RPBE+D3 predicts that the ordered Cd0.5Zn0.5S (11-20) surface (R3m) (7.9 Å slab) (remark: doubtful: it includes the strain energy of another functional's geometry) has a surface energy of 0.49 J/m².
r2SCAN meta-GGA gives the (110) surface of AlSb (F-43m) (11.0 Å film) a surface energy of 0.66 J/m².